r²SCAN+rVV10 gives the Sb2 Se5 Te1(010) surface (No. 63) (terminated by 2 Se over 2 Se and 2 Sb) a surface energy of 0.17 J/m2.
hybrid DFT (HSE06) gives Pb on Bi's site in Sr2Bi2O2Se3 (C2/m) a transition level above valence band (0/-1) of 0.00 eV and a transition level below conduction band (0/-1) of 1.69 eV.
r²SCAN+rVV10 with HSE06 band edges gives a vacant N site in C17H17ClN2O3 (No. 2) (site 2i at 0.46 0.76 0.42, in equilibrium with the phases into which the crystal would decompose) a formation energy with Fermi level at valence band top (charge +1) of 0.16 eV and a formation energy with Fermi level at valence band top (charge -1) of 4.48 eV.
DFT (r2SCAN) predicts that the Al2 Ge1 Se1(101) surface (No. 122) (terminated by a half-occupied layer of Al over Se) has a filled surface states above valence top of 0.55 eV, an empty surface states below conduction bottom of 0.53 eV and a tensile surface stress averaged over directions of 1.8 N/m.